Computed values

I-transfer step from adsorbed MoOI4 to the Mo(321) surface, MoOI4* → MoOI3* + I* by harmonic transition-state theory on r2SCAN+rVV10//rev-vdW-DF2 (remark: the same calculation in rev-vdW-DF2 missed its lab check on barriers) => log10 of the forward rate constant in s⁻¹ at 200 °C 7.3, log10 of the forward rate constant in s⁻¹ at 300 °C 8.2, log10 of the forward rate constant in s⁻¹ at 400 °C 8.8, base-10 logarithm of the reactive sticking coefficient at 300 °C 0.0
reaction Ru(CF3C(O)CC(CF3)O)(hfac)* → Ru(hfac)* + CF3C(O)CC(CF3)O* on Ru(0001), hfac: hexafluoroacetylacetonate by harmonic transition-state theory on r2SCAN+rVV10//rev-vdW-DF2 (remark: the same calculation in rev-vdW-DF2 missed its lab check on barriers; the barrier may be too low, as DFT didn't follow the whole path; DFT didn't follow the whole path) => log10 of the forward rate constant in s⁻¹ at 200 °C 2.6, log10 of the forward rate constant in s⁻¹ at 300 °C 4.6, log10 of the forward rate constant in s⁻¹ at 400 °C 6.0, log10 of the backward rate constant in site⁻¹ s⁻¹ at 300 °C and unit coverages 5.4
reaction Al(dmap)I* → Al(dmap)* + I* on Al-terminated θ-CuAl2(001), dmap: 1-dimethylamino-2-propoxide by harmonic transition-state theory on r2SCAN+rVV10//rev-vdW-DF2 (remark: the same calculation in rev-vdW-DF2 missed its lab check on barriers) => log10 of the forward rate constant in s⁻¹ at 200 °C 8.4, log10 of the forward rate constant in s⁻¹ at 300 °C 9.1, log10 of the forward rate constant in s⁻¹ at 400 °C 9.6
reaction Rh(CH3C(O)CHC(CH2)O)(acac)* → Rh(acac)* + CH3C(O)CHC(CH2)O* on Rh(111) precovered with 2.5 I per nm², 1.57 nm² cell, acac: acetylacetonate by harmonic transition-state theory on RPBE//rev-vdW-DF2 (remark: DFT didn't follow the whole path) => log10 of the forward rate constant in s⁻¹ at 200 °C 3.8, log10 of the forward rate constant in s⁻¹ at 300 °C 5.6, log10 of the forward rate constant in s⁻¹ at 400 °C 6.9, log10 of the backward rate constant in site⁻¹ s⁻¹ at 300 °C and unit coverages 4.6
Cl loss from SiBr2Cl* to give SiBr2* and Cl* on the Si-terminated (10-11) facet of hexagonal-phase MoSi2 by harmonic transition-state theory on r2SCAN+rVV10//rev-vdW-DF2 (remark: the same calculation in rev-vdW-DF2 missed its lab check on barriers; the surface itself rearranges) => log10 of the forward rate constant in s⁻¹ at 200 °C 8.5, log10 of the forward rate constant in s⁻¹ at 300 °C 9.3, log10 of the forward rate constant in s⁻¹ at 400 °C 9.8, log10 of the backward rate constant in site⁻¹ s⁻¹ at 300 °C and unit coverages 1.7
the reaction cyclo[C(CCH)CCHCHCH]* → cyclo[C(CC)CCHCHCH]* + H* on Al/Co-terminated CoAl(110) by harmonic transition-state theory on optB88-vdW//rev-vdW-DF2 (remark: the same calculation in rev-vdW-DF2 missed its lab check on barriers) => log10 of the forward rate constant in s⁻¹ at 200 °C 3.2, log10 of the forward rate constant in s⁻¹ at 300 °C 5.0, log10 of the forward rate constant in s⁻¹ at 400 °C 6.3, log10 of the backward rate constant in site⁻¹ s⁻¹ at 300 °C and unit coverages 5.2
reaction Ir(cod)(Cp)* + O* → Ir(Cp)* + cyclo[CH(O)CH2CH2CHCHCH2CH2CH]* on Ir(211), cod: 1,5-cyclooctadiene by harmonic transition-state theory on r2SCAN+rVV10//rev-vdW-DF2 (remark: the same calculation in rev-vdW-DF2 missed its lab check on barriers; a much lower path may exist; only an estimate, as no saddle converged) => log10 of the forward rate constant in site⁻¹ s⁻¹ at 200 °C and unit coverages -46.8, log10 of the forward rate constant in site⁻¹ s⁻¹ at 300 °C and unit coverages -36.4, log10 of the forward rate constant in site⁻¹ s⁻¹ at 400 °C and unit coverages -29.1, log10 of the backward rate constant in site⁻¹ s⁻¹ at 300 °C and unit coverages -60.5
SiF3CH3* → SiF2CH3* + F* on C49 TiSi2(021) (Si-terminated, a < c < b setting) by harmonic transition-state theory on rev-vdW-DF2 (remark: this method missed its lab check on barriers; DFT didn't follow the whole path) => log10 of the forward rate constant in s⁻¹ at 200 °C 4.8, log10 of the forward rate constant in s⁻¹ at 300 °C 6.0, log10 of the forward rate constant in s⁻¹ at 400 °C 6.8, log10 of the backward rate constant in site⁻¹ s⁻¹ at 300 °C and unit coverages 4.2, base-10 logarithm of the reactive sticking coefficient at 300 °C -7.3
the reaction cyclo[C(CH2CH3)(O)CHCHCHCH]* → CH3CH2C(O)CHCHCHCH* on Ni(111) by harmonic transition-state theory on optB88-vdW//rev-vdW-DF2 (remark: the same calculation in rev-vdW-DF2 missed its lab check on barriers) => log10 of the forward rate constant in s⁻¹ at 200 °C 7.3, log10 of the forward rate constant in s⁻¹ at 300 °C 8.3, log10 of the forward rate constant in s⁻¹ at 400 °C 9.1, log10 kb(300 °C) in s⁻¹, backward reaction 4.9
the reaction CH3C* → CH2C* + H* on Si-terminated NbSi2(10-12) by harmonic transition-state theory on r2SCAN+rVV10//rev-vdW-DF2 (remark: the same calculation in rev-vdW-DF2 missed its lab check on barriers; the barrier may be too low, as DFT didn't follow the whole path) => log10 of the forward rate constant in s⁻¹ at 200 °C 5.0, log10 of the forward rate constant in s⁻¹ at 300 °C 6.3, log10 of the forward rate constant in s⁻¹ at 400 °C 7.3, log10 of the backward rate constant in site⁻¹ s⁻¹ at 300 °C and unit coverages 6.0
O loss from adsorbed MoO(NH2) to give Mo(NH2)* and O* on β-Mo2N(001) with Mo/N termination by harmonic transition-state theory on RPBE//rev-vdW-DF2 => log10 of the forward rate constant in s⁻¹ at 200 °C -5.8, log10 of the forward rate constant in s⁻¹ at 300 °C -2.5, log10 of the forward rate constant in s⁻¹ at 400 °C -0.1, log10 of the backward rate constant in site⁻¹ s⁻¹ at 300 °C and unit coverages 12.0
the reaction RuO* → Ru* + O* on Ru/Si-terminated CsCl-type RuSi(110) by harmonic transition-state theory on RPBE//rev-vdW-DF2 => log10 of the forward rate constant in s⁻¹ at 200 °C 2.4, log10 of the forward rate constant in s⁻¹ at 300 °C 4.2, log10 of the forward rate constant in s⁻¹ at 400 °C 5.4, log10 of the backward rate constant in site⁻¹ s⁻¹ at 300 °C and unit coverages 5.5
CH3C(C)CH* dissociation into CH3CC* and CH* on the Al/Sc-terminated Al3Sc(111) surface by harmonic transition-state theory on optB88-vdW//rev-vdW-DF2 (remark: the same calculation in rev-vdW-DF2 missed its lab check on barriers) => log10 of the forward rate constant in s⁻¹ at 200 °C 0.7, log10 of the forward rate constant in s⁻¹ at 300 °C 2.9, log10 of the forward rate constant in s⁻¹ at 400 °C 4.5, log10 of the backward rate constant in site⁻¹ s⁻¹ at 300 °C and unit coverages 7.3
surface reaction PO* → O* + P* on the Si-terminated MnP-type RhSi(011) surface (axes b < a < c) by harmonic transition-state theory on optB88-vdW//rev-vdW-DF2 (remark: the same calculation in rev-vdW-DF2 missed its lab check on barriers) => log10 of the forward rate constant in s⁻¹ at 200 °C 2.1, log10 of the forward rate constant in s⁻¹ at 300 °C 4.1, log10 of the forward rate constant in s⁻¹ at 400 °C 5.5, log10 of the backward rate constant in site⁻¹ s⁻¹ at 300 °C and unit coverages 10.7
reaction Ti(HI)N* → TiN* + HI* on N/Ti-terminated TiN(100) by harmonic transition-state theory on optB88-vdW//rev-vdW-DF2 (remark: the same calculation in rev-vdW-DF2 missed its lab check on barriers) => log10 of the forward rate constant in s⁻¹ at 200 °C 8.9, log10 of the forward rate constant in s⁻¹ at 300 °C 9.6, log10 of the forward rate constant in s⁻¹ at 400 °C 10.1, log10 of the backward rate constant in site⁻¹ s⁻¹ at 300 °C and unit coverages 12.9
reaction TiH(N(CH3)2)2Cl* → Ti(N(CH3)2)2Cl* + H* on Al-terminated Al3Ti(110) by harmonic transition-state theory on RPBE//rev-vdW-DF2 => log10 of the forward rate constant in s⁻¹ at 200 °C 6.7, log10 of the forward rate constant in s⁻¹ at 300 °C 8.0, log10 of the forward rate constant in s⁻¹ at 400 °C 8.8, log10 of the backward rate constant in site⁻¹ s⁻¹ at 300 °C and unit coverages 8.4
H-transfer step from adsorbed CH3CHCHC to the W(110) surface, CH3CHCHC* → CH2CHCHC* + H* by harmonic transition-state theory on rev-vdW-DF2 (remark: this method missed its lab check on barriers) => log10 of the forward rate constant in s⁻¹ at 200 °C 9.0, log10 of the forward rate constant in s⁻¹ at 300 °C 9.7, log10 of the forward rate constant in s⁻¹ at 400 °C 10.1, log10 of the backward rate constant in site⁻¹ s⁻¹ at 300 °C and unit coverages 3.1
the reaction CF2C(O)CHC(CF)O* → CC(O)CHC(CF2)O* + F* on Cu(111) by harmonic transition-state theory on RPBE//rev-vdW-DF2 => log10 of the forward rate constant in s⁻¹ at 200 °C 7.1, log10 of the forward rate constant in s⁻¹ at 300 °C 8.2, log10 of the forward rate constant in s⁻¹ at 400 °C 9.1, log10 of the backward rate constant in site⁻¹ s⁻¹ at 300 °C and unit coverages 6.2
reaction of adsorbed Al(CH3CH(CH2)CH3)2 with adsorbed TiCl4 to form adsorbed Al(CH3CH(CH2)CH3)2Cl and TiCl3 on the Al-terminated (110) surface of γ-TiAl by harmonic transition-state theory on rev-vdW-DF2 (remark: this method missed its lab check on barriers; the program warned about an electronic state; a lower minimum lies just before the saddle) => log10 of the forward rate constant in site⁻¹ s⁻¹ at 200 °C and unit coverages 8.1, log10 of the forward rate constant in site⁻¹ s⁻¹ at 300 °C and unit coverages 8.9, log10 of the forward rate constant in site⁻¹ s⁻¹ at 400 °C and unit coverages 9.5